{"compound": "TiCu₆GeSe₈", "space_group": "I4̄m2, #119", "system": "neutral Cu-on-Se antisite (next to 3 Cu and 1 Ge), 32-atom cell, from the pure elements", "method": "MS1", "remark": "doubtful: it includes the strain energy of another functional's geometry", "defect formation energy [eV]": 2.17}
{"compound": "AlBN2", "space_group": "P3m1", "system": "Ge substituting for B, 1 in 9", "method": "DFT-r2SCAN", "computed maximum gap around the Fermi energy [eV]": 2.048, "computed electronic gap between occupied and empty levels [eV]": 0.676}
{"compound": "Zr₂V₃Cr", "space_group": "R3̄m, #166", "system": "Ta substituting for vanadium, 1 in 12", "method": "mBEEF", "remark": "doubtful: it includes the strain energy of another functional's geometry", "substitutional energy [eV]": 0.08}
{"compound": "VZn₃Ga₃", "space_group": "R3̄m, #166", "system": "neutral Zn-on-vanadium antisite, 28-atom cell, from the pure elements", "method": "MS-B86bl", "remark": "doubtful: it includes the strain energy of another functional's geometry", "defect formation energy [eV]": 2.57}
{"compound": "In₆Ga₄AsP₅Sb₄", "space_group": "C2, #5", "method": "DFT-r2SCAN", "In₃Ga₂As₃Sb₂–In₃Ga₂P₃Sb₂ mixing energy (I4̄m2 endmembers as reference) [meV atom⁻¹]": 2.143}
{"compound": "Mn₂FeAl", "space_group": "Fm3̄m, #225", "method": "PBEsol+DMFT", "remark": "not the ground state", "largest persistent d-electron local moment in the paramagnet [μB]": 2.067, "max. d-shell μ_inst [μB]": 2.653}
{"compound": "ilmenite-type LiNbO₃", "space_group": "R3̄, #148", "system": "Pb substituting for Nb, 1 in 8", "method": "r2SCANh", "computed maximum gap around the Fermi energy [eV]": 3.318, "computed electronic gap between occupied and empty levels [eV]": 0.000, "total spin moment m_s of the cell [μB]": 1, "highest spin moment of any atom [μB]": 0.156, "measured": "LiNbO3 (R3c): optical gap = 3.72 eV (single crystal, undoped)"}
{"compound": "Ba₄Sn₂Bi₅", "space_group": "P2/m, #10", "method": "SG4", "computed energy band gap [eV]": 0.00}
{"compound": "In₇AlP₄As₄", "space_group": "Pm, #6", "system": "neutral In-site vacancy (site 5 of 7), 32-atom cell, from the pure elements", "method": "MACE-MPA-0 (machine-learned potential)", "defect formation energy [eV]": 2.52}
{"compound": "InAl3P2Sb2", "space_group": "P3m1", "system": "(11-20) surface, 4.2 Å film", "method": "DFT-PBEsol", "computed energy band gap [eV]": 1.72}
{"compound": "InGa₂P₃", "space_group": "C2, #5", "system": "neutral In-on-Ga antisite (site 2 of 2), 36-atom cell", "method": "DFT-PBEsol", "computed maximum gap around the Fermi energy [eV]": 1.267, "computed electronic gap between occupied and empty levels [eV]": 1.267}
{"compound": "Sc₃Zr", "space_group": "C2/m, #12", "system": "neutral Zr-site vacancy, 32-atom cell", "method": "DFT-r2SCAN", "electronic DOS in a window of about ±0.4 eV centered on the Fermi energy [states/eV per atom]": 1.493}
{"compound": "Hg₆Zn₃TeS₅Se₃", "space_group": "Cm, #8", "system": "far pair", "method": "Stillinger-Weber (force field)", "pair interaction energy (negative = attractive) [eV]": -0.111}
{"compound": "AuAg4In", "space_group": "C2/m", "system": "(100) surface, 17.3 Å film", "method": "DFT-r2SCAN", "electronic DOS in a window of about ±0.2 eV centered on the Fermi energy [states/eV per atom]": 0.282}
{"compound": "BaSr₂Sc₂O₆", "space_group": "I4/mmm, #139", "method": "DFT-HSE06", "computed lowest direct bandgap [eV]": 3.382}
{"compound": "Ni₄Cu₃Al₇", "space_group": "Amm2, #38", "system": "Cd substituting for Cu (site 2 of 3), 16.7% Cd", "method": "r2SCAN+rVV10", "electronic DOS in a window of about ±0.4 eV centered on the Fermi energy [states/eV per atom]": 0.271}
{"compound": "Hf₂TaSSe₅", "system": "sheet", "method": "DFT-r2SCAN", "remark": "doubtful", "work function Φ [eV]": 4.98}
{"compound": "Ca3MgIn4", "space_group": "P4/mmm", "system": "(110) surface, 7.9 Å film", "method": "DFT-PBEsol", "remark": "doubtful: the cell's symmetry or starting geometry may have kept it from a lower structure", "work function Φ [eV]": 3.51}
{"compound": "Ti₄CrGa₃", "space_group": "I4/mmm, #139", "system": "Ta substituting for Ti, 1 in 16", "method": "DFT (LDA)", "remark": "doubtful: it includes the strain energy of another functional's geometry", "substitutional energy [eV]": 0.73}
{"compound": "Ba₂Pb₂HfZr₃O₁₂", "space_group": "P4̄m2, #115", "method": "DFT-PBEsol", "CBM effective mass [mₑ]": 0.36}
{"compound": "CaAg₄P₂", "space_group": "Cmmm, #65", "system": "neutral P-site vacancy, 35-atom cell", "method": "DFT-PBEsol", "maximum displacement of a host atom from its unrelaxed position [Å]": 0.327}
{"compound": "In3Ga4AlN8", "space_group": "R3m", "system": "Ge substituting for In (site 2 of 3), 1 in 9", "method": "DFT-r2SCAN", "lattice parameter along the a axis [Å]": 3.284, "lattice parameter c [Å]": 65.02, "average distance from the dopant site to its 4 nearest neighbors [Å]": 1.884, "volumetric strain based on volume per atom [%]": -1.012}
{"compound": "Mg₃Sc₃CuGe₂", "space_group": "P6̄2m, #189", "method": "vdW-DF-C09", "remark": "doubtful: it includes the strain energy of another functional's geometry", "formation energy [eV atom⁻¹]": -0.53}
{"compound": "Pd₂NiPt₃Si₄", "space_group": "Amm2, #38", "method": "DFT (LDA)", "computed energy band gap [eV]": 0.00}